First-principles data

Formula & Symmetry & Case & Method & Remark & Result & lab value \\
\hline
triclinic C$_{6}$H$_{8}$Tl$_{2}$O$_{4}$ & P$\bar{1}$, #2 & - & rVV10 & - & average volume per atom 10.9 Å³ per atom & - \\
tetragonal SrAu$_{3}$Ga & I4mm, #107 & - & PBEsol+SOC & - & D(E) averaged from about 0.2 eV below to about 0.2 eV above E$_{F}$ 0.434 states/eV per atom & - \\
tetragonal ordered Mg$_{0.2}$Cd$_{0.4}$Zn$_{0.4}$O & I$\bar{4}$m2, #119 & under biaxial strain of -1.6% in the (001) plane & r2SCAN & - & calculated direct band gap 0.783 eV & - \\
C14H24N2NiO15P4 & C2/c & at 2 GPa & DD-r2SCANH & - & calculated VBM–CBM gap 5.29 eV & - \\
orthorhombic PdSiTe & Pca2$_{1}$, #29 & +3% (100) biaxial strain, out-of-plane dimension fixed & r2SCAN & - & strain energy E$_{s}$ 24.19 meV per atom; direction-averaged in-plane stress σ$_{ip}$ (positive for tension) 5.752 GPa & - \\
Sn4CGe3 & P3m1 & +3.6% shear strain between [0001] and [1-100] & r2SCAN & - & mean nearest-neighbor separation 2.449 angstrom; shortest Ge–neighbor distance in the first coordination shell 2.495 angstrom; maximum distance from Ge to its first-shell neighbors 2.670 angstrom & - \\
trigonal Hf$_{6}$N$_{6}$TeS$_{2}$ & P$\bar{3}$1m, #162 & - & HSEsol & - & calculated VBM–CBM gap 1.29 eV & - \\
tetragonal ScU$_{3}$Cu$_{8}$Si$_{8}$ & I4mm, #107 & - & PBEsol & - & length of lattice vector a 5.590 angstrom; c lattice constant 19.21 angstrom; density 8.256 g/cm^3; mean nearest-neighbor separation 2.442 angstrom; shortest Cu–neighbor distance in the first coordination shell 2.254 angstrom; maximum distance from Cu to its first-shell neighbors 2.372 angstrom & - \\
orthorhombic LaTaN$_{2}$O & Fmmm, #69 & - & DD-RSH-CAM & - & calculated VBM–CBM gap 1.48 eV & LaTaN2O (phase not stated): optical gap 2.0 eV (powder, diffuse reflectance onset) \\
CdZn3O4 & P-4m2 & - & r2SCAN-L & - & average volume per atom 13.0 Å³ per atom & - \\
trigonal CuAu$_{2}$In$_{2}$ & P$\bar{3}$m1, #164 & - & WC & - & calculated VBM–CBM gap 0.00 eV & - \\
SeS2 & R-3m & - & rev-vdW-DF2 & - & ΔH$_{f}$ 0.14 eV/atom & - \\
rhombohedral CaAgTeI & R$\bar{3}$m, #166 & - & PET-MAD-S 1.6+D3(BJ) (machine-learned potential) & - & elastic modulus C$_{44}$ 7.56 GPa; ν$_{H}$ 0.310 & - \\
cubic RuIr$_{7}$ & Fm$\bar{3}$m, #225 & - & PBEsol & - & D(E) averaged from about 0.2 eV below to about 0.2 eV above E$_{F}$ 0.962 states/eV per atom & - \\
tetragonal ordered Cd$_{0.2}$Hg$_{0.8}$Se & I$\bar{4}$, #82 & - & PET-OMAD-S (machine-learned potential) & - & elastic modulus C$_{44}$ 21.62 GPa; ν$_{H}$ 0.372; polycrystalline longitudinal sound velocity 3.007 km s⁻¹; transverse acoustic velocity v$_{T}$ in polycrystalline form 1.357 km s⁻¹; Debye temperature from elastic constants 148.9 K & - \\
monoclinic C$_{2}$H$_{3}$CuClN & P2$_{1}$/m, #11 & - & PBEsol+D3 & doubtful: it includes the strain energy of another functional's geometry & ΔH$_{f}$ -0.08 eV/atom & - \\